First-principles data

formula, symmetry, theory, B0 [GPa]
K2Mg2O3, P21/c, r2SCAN, 75
Ni2C6P2O9, P-43m, r²SCAN+rVV10, 9